DFT results

According to PET-OMat-S (machine-learned potential), Co4NiSi10 (I4/m, tetragonal) ((001) in-plane biaxial strain of -0.75%) has an elastic strain energy of 0.979 meV/atom and a mean in-plane normal stress in the tension-positive convention of -1.611 GPa. At the PBEsol level, ordered SrHf0.5Ti0.5O3 (Amm2, orthorhombic) ((010) in-plane biaxial strain of -1.6%) (remark: doubtful) shows an elastic strain energy of 7.173 meV/atom. At the PET-OMAD-S (machine-learned potential) level, F2HIn (P4/mmm, tetragonal) ((001) biaxial strain, ε_∥ = +3%, ε_⊥ = 0) shows an elastic strain energy of 21.25 meV/atom and a mean in-plane normal stress in the tension-positive convention of 6.377 GPa. According to PET-OMat-S (machine-learned potential), CoCuNb (Imma, orthorhombic) (+2.4% [001] uniaxial strain) has an elastic strain energy of 3.593 meV/atom and a σ (uniaxial, tension positive) of 3.626 GPa. At the PBE level, SnGeTi2O8 (Pmmm) (+1.6% uniaxial strain along [001], other dimensions held) (remark: doubtful: it includes the strain energy of another functional's geometry) shows an elastic strain energy of -5.766 meV/atom. According to r2SCAN, SbNb2AsO10 (Pm) (+3.6% biaxial strain in the (001) plane) (remark: doubtful) has an elastic strain energy of 28.87 meV/atom. According to GFN1-xTB (tight binding), omega-phase Ti ((11-20) in-plane biaxial strain of +0.8%) has an elastic strain energy of 1.991 meV/atom and a mean in-plane normal stress in the tension-positive convention of 1.787 GPa. According to PBEsol, ordered Sc0.5Al0.25In0.25N (Pmm2, orthorhombic) ((001) biaxial strain, ε_∥ = -2.4%, ε_⊥ = 0) (remark: doubtful) has an elastic strain energy of 22.16 meV/atom.